Calculated properties

Calculations on a 2D sheet of monoclinic HfZrS2Se2 in Cm (3 layers) with rVV10 yield a hole mass (harmonic mean over directions) of 0.224 m_e. Calculations on trigonal Y4CuAg3Se8 in P3m1 with DFT (PBEsol) yield a hole mass (harmonic mean over directions) of 0.399 m_e and an energy of mixing from YCuSe2 and YAgSe2 in the P3m1 structure of 4.724 meV/atom. Calculations on triclinic Be2SnSiSbAs3 in P1 with hybrid DFT (HSE06) yield a hole mass (harmonic mean over directions) of 0.185 m_e and an energy of mixing from Be2SnSiAs4 and Be2SnSiSb4 in the I-4 structure of 21.63 meV/atom. Calculations on SrCaI4 in P2/m with rVV10 yield a hole mass (harmonic mean over directions) of 0.624 m_e. Calculations on CsKLiAlH6 in F-43m with DFT (PBEsol) yield a hole mass (harmonic mean over directions) of 0.626 m_e, a shear modulus (Hill average) of 18.68 GPa, a Young's modulus (Hill average) of 46.37 GPa, a highest zone-centre vibration of the computed cell of 1384 cm⁻¹, a Poisson's ratio (Hill average) of 0.241 and a longitudinal speed of sound in a polycrystal of 4.509 km/s. With DFT (r2SCAN), we obtain for monoclinic Zn5In2Te4Se4 in C2 a hole mass (harmonic mean over directions) of 0.335 m_e and an energy of mixing from Zn5In2Se8 and Zn5In2Te8 in the I-4m2 structure of 19.04 meV/atom. Calculations on orthorhombic Rb2MgHF3 in Immm with DFT (PBEsol) yield a hole mass (harmonic mean over directions) of 2.126 m_e, a shear modulus (Hill average) of 20.61 GPa, a Young's modulus (Hill average) of 52.33 GPa, a Poisson's ratio (Hill average) of 0.270 and a longitudinal speed of sound in a polycrystal of 4.193 km/s. With TASK, we obtain for a 2D sheet of rhombohedral BSe in R3m (1 layer) a hole mass (harmonic mean over directions) of 3.417 m_e. Calculations on monoclinic InAlGa3Sb5 in Cm with hybrid DFT (HSE06) yield a hole mass (harmonic mean over directions) of 0.112 m_e and a median energy of the optical transitions of 3.729 eV. With DFT (LDA), we obtain for orthorhombic Cs2MgZnTl2F8 in Amm2 a hole mass (harmonic mean over directions) of 1.224 m_e and an energy of mixing from CsMgTlF4 and CsZnTlF4 in the I4mm structure of 0.384 meV/atom. Calculations on a sheet of RhTeBr in P21/m (4 layers) with EV93 (remark: doubtful) yield a hole mass (harmonic mean over directions) of 0.298 m_e. Calculations on monoclinic InAl3Ga2Se5S in Cm with rev-vdW-DF2 yield a hole mass (harmonic mean over directions) of 0.323 m_e and an energy of mixing from InGa5Se5S and InAl5Se5S in the Cm structure of -18.30 meV/atom. With HISS, we obtain for monoclinic Cd2Si2As3P in C2 a hole mass (harmonic mean over directions) of 0.227 m_e. Calculations on tetragonal Rb4Li4SeSTe2 in I4mm with mTASK (remark: doubtful) yield a hole mass (harmonic mean over directions) of 1.114 m_e. Calculations on a 2D sheet of monoclinic InSiS3 in C2/m (1 layer) with mTASK yield a hole mass (harmonic mean over directions) of 0.891 m_e. Calculations on monoclinic K2Cd2STeSe in Cm with DFT (r2SCAN) (remark: doubtful) yield a hole mass (harmonic mean over directions) of 0.571 m_e. With DFT (LDA), we obtain for triclinic ordered PbS0.25Te0.75 in P-1 (remark: doubtful) a hole mass (harmonic mean over directions) of 0.083 m_e. With DFT (PBEsol), we obtain for monoclinic Cd4TeSe2S in Pm a hole mass (harmonic mean over directions) of 0.160 m_e and an energy of mixing from Cd2SeS and Cd2TeSe in the P3m1 structure of 2.516 meV/atom. With DFT (PBEsol), we obtain for trigonal SrPtWO6 in P312 a hole mass (harmonic mean over directions) of 1.571 m_e, a shear modulus (Hill average) of 38.72 GPa, a Young's modulus (Hill average) of 102.9 GPa, an elastic constant C11 of 194.8 GPa and an elastic constant C12 of 108.4 GPa. With DFT (r2SCAN), we obtain for monoclinic Sr6IrRhC6P4N2 in Pm (remark: doubtful: the gap is so narrow that the bands may be inverted) a hole mass (harmonic mean over directions) of 0.817 m_e. Calculations on Lu4ZrTi3O14 in R-3m with DFT (r2SCAN) yield a hole mass (harmonic mean over directions) of 1.350 m_e and a median energy of the optical transitions of 7.779 eV. Calculations on triclinic Zn6S2Te3Se in P1 with DFT (r2SCAN) yield a hole mass (harmonic mean over directions) of 0.325 m_e and an energy of mixing from Zn3SSe2 and Zn3STe2 in the Cc structure of 7.929 meV/atom. Calculations on MgSnZn2O4 in Cm with SG4 (remark: doubtful) yield a hole mass (harmonic mean over directions) of 2.128 m_e. With DFT (PBEsol), we obtain for rhombohedral BeZn3S2Se2 in R3m a hole mass (harmonic mean over directions) of 0.362 m_e, a shear modulus (Hill average) of 35.60 GPa, a Young's modulus (Hill average) of 92.16 GPa, an elastic constant C11 of 128.0 GPa and an elastic constant C12 of 49.69 GPa. Calculations on monoclinic SrMo2S6 in C2/m with DFT (PBEsol) (remark: doubtful) yield a hole mass (harmonic mean over directions) of 0.430 m_e. Calculations on a sheet of Sb6S4Te5 in Cm (1 layer) with rVV10 yield a hole mass (harmonic mean over directions) of 0.413 m_e. Calculations on monoclinic Na2ZnTiSSe3 in Cm with DFT (PBEsol) (remark: doubtful) yield a hole mass (harmonic mean over directions) of 0.954 m_e. With PBEsol+U, we obtain for orthorhombic AgCoF4 in Cmmm (remark: not the ground state; doubtful) a hole mass (harmonic mean over directions) of 1.744 m_e. With rev-vdW-DF2, we obtain for W2S3Se in Cm a hole mass (harmonic mean over directions) of 0.746 m_e. With r2SCAN+D4, we obtain for a 2D sheet of trigonal SrH2S2 in P-3m1 (2 layers) a hole mass (harmonic mean over directions) of 0.850 m_e. With DFT (r2SCAN), we obtain for Tl2PdClBr3 in Amm2 a hole mass (harmonic mean over directions) of 0.551 m_e. Calculations on monoclinic Ag2AlGaSe4 in Pc with hybrid DFT (HSE06) yield a hole mass (harmonic mean over directions) of 0.422 m_e and an energy of mixing from AgAlSe2 and AgGaSe2 in the Pna21 structure of 1.134 meV/atom.